DFT results

crystal & symmetry & system & functional & remark & result \\
\hline
In6NP3As2 & Pm & Sn substituting for In (site 2 of 6), 1 in 12 & hybrid DFT (HSE06) & doubtful: it includes the strain energy of another functional's geometry & ΔE_sub 0.48 eV \\
(101)-oriented ordered Ba₂As₀.₅P₀.₅ surface & P4/mmm & 8.8 Å film & DFT (r2SCAN) & - & E_surf 0.36 J/m² \\